At the EAM (force field) level, Ta₇W intermetallic (P-4m2) shows a modulus of rigidity (Hill average) of 63.52 GPa, a VRH Young's modulus of 170.8 GPa, a highest Gamma-point phonon wavenumber of the calculated cell of 221.9 cm-1, a mixing energy relative to W and Ta in the Pm-3n structure of -8.134 meV atom⁻¹, a Poisson's ratio (Hill) of 0.345 and a longitudinal wave speed c_L in a polycrystal of 4.016 km s⁻¹.
At the PET-OMat-S (machine-learned potential) level, CaAg₄P₂ (calcium silver phosphide) (P4₂/mnm) shows a modulus of rigidity (Hill average) of 27.53 GPa, a VRH Young's modulus of 73.88 GPa, an elastic stiffness c11 of 120.2 GPa, an elastic stiffness c12 of 59.70 GPa, an elastic stiffness c13 of 59.98 GPa and an elastic stiffness c33 of 102.4 GPa.
According to PET-OMat-S (machine-learned potential), ZrMnIn₃ intermetallic (P2/m) (remark: not the ground state) has a modulus of rigidity (Hill average) of 34.28 GPa, a VRH Young's modulus of 87.91 GPa, a highest Gamma-point phonon wavenumber of the calculated cell of 185.8 cm-1, a ΔH_mix relative to Mn₂In₃ (P4/m) and Zr₂In₃ (P4/m) of 6.271 meV atom⁻¹, a Poisson's ratio (Hill) of 0.282 and a longitudinal wave speed c_L in a polycrystal of 3.837 km s⁻¹.
At the PET-OMat-S (machine-learned potential) level, Ni3Pd3AgBi (Amm2) shows a modulus of rigidity (Hill average) of 41.94 GPa, a VRH Young's modulus of 114.5 GPa, a highest Gamma-point phonon wavenumber of the calculated cell of 210.8 cm-1, a ΔH_mix relative to Pd₆AgBi (P4/mmm) and Ni₆AgBi (P4/mmm) of 27.59 meV atom⁻¹, a Poisson's ratio (Hill) of 0.365 and a longitudinal wave speed c_L in a polycrystal of 4.190 km s⁻¹.
At the PET-MAD-S 1.6 (machine-learned potential) level, La₃YSc₄Pt₈ intermetallic (I4/mmm) shows a modulus of rigidity (Hill average) of 27.98 GPa, a VRH Young's modulus of 76.85 GPa, a highest Gamma-point phonon wavenumber of the calculated cell of 247.3 cm-1, a ΔH_mix relative to YScPt₂ (P4/mmm) and LaScPt₂ (P4/mmm) of 7.995 meV atom⁻¹, a Poisson's ratio (Hill) of 0.374 and a longitudinal wave speed c_L in a polycrystal of 3.482 km s⁻¹.
At the MACE-MPA-0 (machine-learned potential) level, BaMgPdAl intermetallic (R3m) shows a modulus of rigidity (Hill average) of 16.33 GPa, a VRH Young's modulus of 41.65 GPa, an elastic stiffness c11 of 73.72 GPa, an elastic stiffness c12 of 26.60 GPa, an elastic stiffness c13 of 18.57 GPa and an elastic stiffness c33 of 31.53 GPa.
At the EAM (force field) level, Co₃Ag₂Cu₂ intermetallic (R3m) shows a modulus of rigidity (Hill average) of 40.03 GPa, a VRH Young's modulus of 109.4 GPa, an elastic stiffness c11 of 203.3 GPa, an elastic stiffness c12 of 106.4 GPa, an elastic stiffness c13 of 93.27 GPa and an elastic stiffness c33 of 232.6 GPa.
At the SevenNet-0 (machine-learned potential) level, ScAlO₃ perovskite shows a modulus of rigidity (Hill average) of 107.0 GPa, a VRH Young's modulus of 272.9 GPa, a Poisson's ratio (Hill) of 0.276, a longitudinal wave speed c_L in a polycrystal of 9.104 km s⁻¹, a polycrystalline transverse sound velocity of 5.066 km s⁻¹ and a Debye temperature Θ_D from the average sound velocity of 791.5 K. When it is measured, the shear modulus is 140 GPa (perovskite, isotropic aggregate value), the longitudinal speed of sound is 10.08 km/s (perovskite, isotropic aggregate value) and the transverse speed of sound is 5.72 km/s (perovskite, isotropic aggregate value).
At the MACE-MPA-0 (machine-learned potential) level, Y₃Mn₂Ge₇ (yttrium manganese germanide) (Cmmm) shows a modulus of rigidity (Hill average) of 41.89 GPa, a VRH Young's modulus of 108.6 GPa and a Poisson's ratio (Hill) of 0.297.
At the PET-MAD-S 1.6+D3(BJ) (machine-learned potential) level, ordered ZnTe₀.₇₅Se₀.₂₅ (R-3m) shows a modulus of rigidity (Hill average) of 16.51 GPa, a VRH Young's modulus of 41.39 GPa, an elastic stiffness c11 of 82.22 GPa, an elastic stiffness c12 of 26.77 GPa, an elastic stiffness c13 of 9.04 GPa and an elastic stiffness c33 of 31.97 GPa.
At the PET-MAD-S 1.6 (machine-learned potential) level, BeZn₃S₄ (beryllium zinc sulfide) (P-43m) shows a modulus of rigidity (Hill average) of 42.38 GPa, a VRH Young's modulus of 107.9 GPa, an elastic stiffness c11 of 115.3 GPa, an elastic stiffness c12 of 61.08 GPa, an elastic stiffness c44 of 57.15 GPa and a highest Gamma-point phonon wavenumber of the calculated cell of 509.6 cm-1.
At the SevenNet-0 (machine-learned potential) level, SrCa4Bi2O2 (Pmm2) shows a modulus of rigidity (Hill average) of 20.67 GPa, a VRH Young's modulus of 53.75 GPa, a highest Gamma-point phonon wavenumber of the calculated cell of 362.6 cm-1, a ΔH_mix relative to Sr₅Bi₂O₂ (P4/mmm) and Ca₅Bi₂O₂ (P4/mmm) of 4.873 meV atom⁻¹, a Poisson's ratio (Hill) of 0.300 and a longitudinal wave speed c_L in a polycrystal of 3.814 km s⁻¹.